Simulation summary

caesium carbonate (#14), (100) surface / r2SCAN+rVV10 / semilocal electron affinity -0.01 eV / semilocal ionisation energy 4.04 eV
Nb₃Sb₅O₁₅ (#30), (100) surface / r2SCAN+rVV10 (remark: the crystal distorts in a learned potential) / semilocal electron affinity 2.35 eV / semilocal ionisation energy 4.36 eV